Simulation summary

When ordered Ge0.5Si0.5C (space group P-4m2) (under an applied pressure of 10 GPa) is calculated with PBEsol on HSE06 bands + spin-orbit coupling, the 300 K electron mobility along the crystallographic c-axis is 2490 cm²/(V s).
We ran DD-r²SCANH on PbBiO2F (space group P2_1/m) (+1.5% axial strain in the [001] direction) and found that its calculated VBM–CBM gap is 4.0 eV.
We ran PET-MAD-S 1.6 (machine-learned potential) on InGaBi2 (space group P3m1) (remark: metallic, and in good metals electrons carry most of the heat; the lattice part leaves out scattering by electrons, so may be too high) and found that its lowest optical-branch frequency at the BZ center (negative for an imaginary mode) is 20.67 cm-1, its mean κ_lat (T = 300 K) is 6.224 W/mK, its lattice thermal conductivity perpendicular to the c axis at 300 K is 6.737 W/mK, its c-axis lattice thermal conductivity at 300 K is 5.199 W/mK and its average lattice thermal conductivity of the isotopically pure crystal at 300 K is 6.245 W/mK.
We ran PBEsol on α-Hf (under biaxial strain of -1% in the (10-10) plane) and found that its electrical resistivity at 300 K is 30 μΩ-cm. In the lab, unstrained Hf (P63/mmc) shows a resistivity of 33.7 μΩ cm (298 K).